First-principles data

the reaction CHCHC(O)CHCCHC* + O* → CCHC(O)CHCCHC* + OH* on Ru(0001)
functional: rev-vdW-DF2
dTS(C-H), breaking bond: 1.51 Å
r(H···O) of the newly forming bond in the transition structure: 1.29 Å
transition-state imaginary-mode wavenumber with immobile slab atoms, sign dropped: 1628 1/cm
q_ads(TS), net Bader charge: -2.31 e
zero-point energy correction to the forward activation energy: -0.13 eV

the reaction CH2CHCHO* → CH2CHCO* + H* on Rh(111)
functional: rev-vdW-DF2
dTS(C-H), breaking bond: 1.47 Å
transition-state imaginary-mode wavenumber with immobile slab atoms, sign dropped: 622 1/cm
q_ads(TS), net Bader charge: -0.43 e
zero-point energy correction to the forward activation energy: -0.16 eV